First-principles data

AlBN2 (P3m1); PET-OMAD-S (machine-learned potential); cell volume per atom: 8 Å3/atom
orthorhombic RbNa3F4 (#65); PBE+D3; calculated E_gap: 5.6 eV